First-principles data

InAsSe [Pnma] by r2SCAN+rVV10 → average atomic basin volume of indium from Bader analysis 20.7 Å³, average atomic basin volume of arsenic from Bader analysis 27.4 Å³, average atomic basin volume of selenium from Bader analysis 32.1 Å³
bismuth indate [C2/c] by r2SCAN meta-GGA → Pugh's ratio B/G 1.92, longitudinal speed of sound 4.15 km s⁻¹, transverse sound velocity 2.30 km s⁻¹, vm 2.56 km s⁻¹, Debye temp. 312 K, minimum phonon thermal conductivity 0.81 W/m·K
RhPt7 [Fm-3m] by r2SCAN meta-GGA → bulk modulus 256 GPa
C14H13N5OZn [P-1] by r2SCAN+rVV10 → number of electrons in occupied 3d states per Zn atom 10, DOS-weighted average of E − E_VBM over occupied Zn 3d states -4.79 eV, number of electrons in occupied 2p states per C atom 2.8, DOS-weighted average of E − E_VBM over occupied C 2p states -5.34 eV, number of electrons in occupied 2p states per O atom 4.9, DOS-weighted average of E − E_VBM over occupied O 2p states -3.70 eV
HfPS [Immm] by r2SCAN meta-GGA → colour parameter L* 65, CIE a* -1, CIELAB b* (+ yellow, − blue) -8, chroma (C*ab) 8
AgMgAlCl6 [P-31c] by r2SCAN meta-GGA → number of electrons in occupied 4d states per Ag atom 9.9, DOS-weighted average of E − E_VBM over occupied Ag 4d states -1.38 eV, number of electrons in occupied 3p states per Al atom 1.5, number of electrons in occupied 3p states per Cl atom 5.6, DOS-weighted average of E − E_VBM over occupied Cl 3p states -2.55 eV
LaY2Sn7 [Cmmm] by r2SCAN meta-GGA → 11 component of the elastic stiffness tensor in Voigt notation 106 GPa, 12 component of the elastic stiffness tensor in Voigt notation 34.0 GPa, 13 component of the elastic stiffness tensor in Voigt notation 58.1 GPa, 22 component of the elastic stiffness tensor in Voigt notation 93.2 GPa, 23 component of the elastic stiffness tensor in Voigt notation 36.1 GPa, 33 component of the elastic stiffness tensor in Voigt notation 98.9 GPa
PbB4S7 [Pmn21] by r2SCAN meta-GGA → formation energy relative to the convex hull 14 meV/atom, atomisation energy per atom 4.55 eV per atom, density ρ 4.02 g/cm3, formation energy with SOC -0.504 eV per atom